Calculations on a primary C recoil in silicon carbide (space group P6$_{3}$mc, No. 186) (polytype 4H, PKA site: one of the inequivalent sites, coordination: 4 Si, cell: 192 atoms, 0 K, recoil angle: ~3° to [10$\bar{1}$0] and 59° to a bonded neighbor's direction, impact parameter: 0.7 Å to Si at 3.5 Å along the recoil axis) with r2SCAN molecular dynamics yield a peak kinetic energy of any non-PKA atom (32.6 eV recoil) of 7.7 eV and a peak kinetic energy of any non-PKA atom (35.7 eV recoil) of 9.0 eV.
With r2SCAN molecular dynamics, we obtain for a recoiling B atom in BN (space group F-43m) (bonded to 4 N, 184-atom cell at 0 K, kicked along [0.27 -0.77 1], 48° from pointing at a bonded neighbour, on a line that passes 0.6 Å from the B atom 2.5 Å ahead) a peak kinetic energy of any non-PKA atom (29.7 eV recoil) of 3.2 eV, a peak kinetic energy of any non-PKA atom (32.6 eV recoil) of 3.9 eV, a peak kinetic energy of any non-PKA atom (35.7 eV recoil) of 4.5 eV, a peak kinetic energy of any non-PKA atom (42.8 eV recoil) of 6.1 eV, a peak kinetic energy of any non-PKA atom (51.4 eV recoil) of 8.1 eV and a peak kinetic energy of any non-PKA atom (61.6 eV recoil) of 10.3 eV.